Simulation summary

Task: estimate the HSE06-D3(BJ)//r2SCAN+rVV10 result for the reaction O-H* + Si(OMe)4 + MeNH2 → O-Si(OMe)3* + MeOH + MeNH2 (first ligand exchange) on low-cristobalite SiO2(101) carrying 4.9 single (Q³) SiOH groups per 100 Å² (periodic cell with a 1.63 nm² cross section) (remark: r2SCAN+rVV10 missed its lab check on barriers).
Answer: activation energy from the adsorbed state 0.53 eV, barrier height measured from the separated reactants -1.38 eV, transition-state energy relative to the adsorbed products 0.91 eV and overall barrier height including desorption, max(E_j − E_i) over all states i and later states j 1.48 eV

Q: What does r2SCAN+rVV10 give for the reaction O-H* + InMe3 → O-InMe2* + CH4 (first ligand exchange) on Ge(100) (2×1) dimer surface, one OH and one H per dimer, OH on the same-side atom of successive dimers (1.28 nm² slab cell) (remark: this method missed its lab check on barriers)?
A: The activation energy from the adsorbed state is 0.79 eV, the E_TS − E(separated reactants) is -0.29 eV, the barrier for the back reaction of the adsorbed products is 1.65 eV and the energetic span δE, max(E_j − E_i) with state j after state i, desorption included is 0.79 eV.